Computed values

At the rev-vdW-DF2//r2SCAN+rVV10 level, a neutral S atom on Ge's site in clean Ge(111)-2×2 with adatoms (1.66 nm² cell) (remark: r2SCAN+rVV10 missed its lab check) shows an E_seg, 6th atomic layer → surface-layer 3-fold site, negative if favorable of -1.73 eV and a ΔE_seg from layer 6 to layer 3, negative when the atom prefers layer 3 of -1.10 eV.